## lone Zr in HfO2, 2 nm on 1.6 nm of SiO2
VASP (PBEsol, Makov-Payne) results
E$_{binding}$: 0.000 eV
log10 ΔV$_T$ [mV]: -0.676
log₁₀ of the leakage current density through the gate stack in A/cm²: -4.15
base-10 logarithm of the telegraph noise in µV: 1.81

## N2 on NaF(001) at −2% strain
PySCF (PBE0-D3 in an embedded cluster) results
E$_{binding}$: 0.0753 eV